{"compound": "Cd₃S₂Se₄Zn₃", "space_group": "Pm", "system": "(001) in-plane biaxial strain of +0.8%", "method": "PET-MAD-S 1.6 (machine-learned potential)", "mean atomic volume [Å3/atom]": 25}
{"compound": "O₄Ru", "space_group": "C2/c", "system": "(001) in-plane biaxial strain of -1%", "method": "LDA", "energy difference ΔE with respect to the unstrained lattice [meV/atom]": 0.434, "direction-averaged in-plane stress σip (positive for tension) [GPa]": -0.565}
{"compound": "Al₅Cu₂Ir₂Ni", "space_group": "Cm", "system": "(010) in-plane biaxial strain of +1.5%", "method": "PET-OMAD-S (machine-learned potential)", "mean atomic volume [Å3/atom]": 14}
{"compound": "C₄CaO₄", "space_group": "I4₁/amd", "method": "PBEsol", "mean atomic volume [Å3/atom]": 13}
{"compound": "BaKP", "space_group": "F4̄3m", "method": "rSCAN", "directionally averaged hole effective mass (harmonic mean) [m_e]": 1.311}
{"compound": "ordered BaCaZnAs₀.₅P₀.₅Bi", "space_group": "Cm", "system": "at p = 6 GPa", "method": "HSE06", "mean atomic volume [Å3/atom]": 26}
{"compound": "ZrIrSn", "space_group": "P-62m", "method": "LDA", "density of electronic states g(E) within roughly 0.2 eV on either side of the Fermi level [states/eV per atom]": 0.191}
{"compound": "Zn2Si2P3Sb", "space_group": "C2", "method": "mTASK", "remark": "doubtful", "me* [m_e]": 0.41}